Simulation summary

formula  system  theory  remark  result
AlN  neutral Va_N, 36-atom supercell at -0.5% (0001) epitaxial strain  DFT-PBEsol  -  mean radial shift ⟨Δr⟩ of the defect's first neighbours (negative if inward) -0.022 Å; maximum change in position of a host atom 0.060 Å
Heusler TiFe2Sn  neutral Va_Sn, 32-atom supercell  DFT-PBE  doubtful: the moment doesn't fit the electron count, so bands are partly filled on this k-mesh  total spin moment per cell 3.778 Bohr magnetons; max. atomic spin moment m_s 0.698 Bohr magnetons